First-principles data

When the reaction O-H* + Al(NMe2)3 → O-Al(NMe2)2* + HNMe2 (first ligand exchange) on α-cristobalite SiO2(101) with 4.9 single silanols per nm² (1.63 nm² cell) is calculated with r²SCAN+rVV10, the highest occupied level of the slab (before the step, relative to vacuum) is -8.31 eV, the lowest unoccupied level of the slab (before the step, relative to vacuum) is -1.60 eV, the highest occupied level of the slab (after the step, with any gaseous product gone, relative to vacuum) is -5.25 eV and the lowest unoccupied level of the slab (after the step, with any gaseous product gone, relative to vacuum) is -1.12 eV.